DFT results

Calculations on Sn3Si6C (Imm2, orthorhombic) with HSE06 hybrid DFT (remark: doubtful: it includes the strain energy of another functional's geometry) yield a formation enthalpy of 0.40 eV atom⁻¹.
Calculations on a neutral tantalum antisite on the tungsten site (next to 4 Ta, 1 V and 9 W) in TaVW4 (P4/mmm, tetragonal) (24-atom cell, μi = μi(pure element)) with r2SCAN meta-GGA yield a formation energy E_f of 0.21 eV.
With LC-ωPBE, we obtain for a neutral vacant arsenic site in Sr4As2Te (I41/amd, tetragonal) (calculated in a cell of 28 atoms) (remark: doubtful) a calculated largest energy gap near the Fermi level of 3.435 eV and a calculated ε(lowest unoccupied) − ε(highest occupied) of 3.435 eV.
With DFT (PBEsol), we obtain for a neutral vacant yttrium site (6-fold site) in Y3Zr2N4 (P-3m1, trigonal) (calculated in a cell of 36 atoms) a D(E) averaged from about 0.4 eV below to about 0.4 eV above EF of 0.460 states/eV per atom.
Calculations on Ac4Cd4AsP3O4 (I4mm, tetragonal) with r2SCAN meta-GGA yield a formation enthalpy of -2.01 eV atom⁻¹.
Calculations on the MgInVCl6(11-20) surface (P312, trigonal) (9.5 Å slab) with r2SCAN meta-GGA yield a CBM depth below vacuum of 5.70 eV.
Calculations on a neutral vacant cobalt site in CoCuAl (P3m1, trigonal) (27-atom cell, μi = μi(pure element)) with r2SCAN meta-GGA yield a formation energy E_f of 1.50 eV.
With r2SCAN meta-GGA, we obtain for the Na2ThAs2(10-11) surface (P-3m1, trigonal) (10.3 Å slab) a CBM depth below vacuum of 4.28 eV.
Calculations on BaSb2Ga2O7 (R32, rhombohedral) with HSE06 hybrid DFT yield a formation enthalpy of -1.95 eV atom⁻¹.
Calculations on Mg3Sc3Rh2 (P-62m, hexagonal) with r2SCAN+SOC yield a D(E) averaged from about 0.4 eV below to about 0.4 eV above EF of 0.690 states/eV per atom.
Calculations on zinc-site magnesium in BaLaZn2Si2 (P-3m1, trigonal) (1 in every 8 substituted) with r2SCAN meta-GGA yield a ΔE_sub of 0.72 eV.
With HSE06 hybrid DFT, we obtain for a neutral In vacancy in K2NaInSb2 (Cmce) (24-atom cell) a calculated largest energy gap near the Fermi level of 0.484 eV, a calculated ε(lowest unoccupied) − ε(highest occupied) of 0.382 eV, a net spin magnetic moment per cell of 2.995 μB and a highest spin magnetic moment among all atomic sites of 0.405 μB.